Simulation summary

Compound; Method; Remark; Result
non-crystalline 39.6In2O3-56.1ZnO-4.3Ga2O3 (mol%); r²SCAN+rVV10; a learned potential made the glass; "constant-volume specific heat (harmonic approximation, 100 K) 0.189 J/g·K; constant-volume specific heat (harmonic approximation, 150 K) 0.269 J/g·K; constant-volume specific heat (harmonic approximation, 200 K) 0.330 J/g·K; constant-volume specific heat (harmonic approximation, 250 K) 0.373 J/g·K; constant-volume specific heat (harmonic approximation, 300 K) 0.404 J/g·K; constant-volume specific heat (harmonic approximation, 400 K) 0.442 J/g·K"
non-crystalline 93.6ZrO2-6.4Y2O3 (mol%); r²SCAN+rVV10; a learned potential made the glass; "constant-volume specific heat (harmonic approximation, 500 K) 0.540 J/g·K; constant-volume specific heat (harmonic approximation, 600 K) 0.557 J/g·K"